{"formula": "freestanding anatase (I41/amd) TiO2 (100) slab with 8 cation layers", "case": "2×1 cell, 3 O replaced by 2 N, done 2 times on each face per 72 Å²", "xc": "r2SCAN+rVV10", "remark": "not checked against measurements", "average surface M–N_3c bond length [angstrom]": 1.91, "average Bader charge of 3-fold coordinated surface N [e]": -1.43, "average surface M–O_2c bond length [angstrom]": 1.89, "average Bader charge of 2-fold coordinated surface O [e]": -1.16}